Computed values

formula; case; method; remark; result
α-Al2O3; iron replacing aluminum, total magnetic moment 5 μB for q = 0 and 4 μB for q = -1; HISS; -; "configuration coordinate displacement ΔQ for the 0/-1 transition 1.09 amu^½ Å; largest atom displacement on changing charge state, 0/-1 0.10 Å"
TiN (100), bare; "reaction Ru(EtCp)2 → C14H17Ru* + H* (by C-H scission, on the surface's metal atoms; Ru(EtCp)2 = bis(ethylcyclopentadienyl)ruthenium) at a full inhibitor layer of dichlorodimethylsilane (bound by SiMe2Cl2 → SiC2H6Cl* + Cl*; 1.7 per nm²), less one molecule per cell,, surface cell area 1.78 nm²"; optB88-vdW//r2SCAN+rVV10; "not checked against measurements; its electronic state is in doubt; other bonds change too"; energy change of reaction from isolated reactants to adsorbed products -0.35 eV
interface joining the (111) face of fcc copper to the (110) face of CsCl-type NiAl; bottom layer named first, 20:9 surface-cell coincidence, residual strain ≤ 2%, close-packed rows at 14° to those of the preceding crystal; PBEsol + Landauer transport; "the same calculation in r2SCAN missed its lab check on sharp joins of pure metals; an idealized interface"; "resistance–area product (RA) 0.358 fΩ m²; electron reflection coefficient R (mean), bottom Cu side incidence 30.9 %; R̄ for electrons incident from the upper NiAl 24.3 %; area-normalized Landauer conductance 0.7720 ×10¹⁵ S/m²"
the aqueous equilibrium [Ce(C6H4O2)(H2O)7]⁺ ⇌ [Ce(C6H4O2)(OH)(H2O)4] + 2 H2O + H⁺; ligand, in any protonation state: catecholate; LC-ωPBE-D3(BJ)/SMD//B3LYP-D4 with no outer waters and a literature proton hydration energy; "the same calculation in ωB97M-V/SMD missed its lab check; the method's mean absolute error on like measurements is 4.1 log units"; pKa value at 25 °C 11.2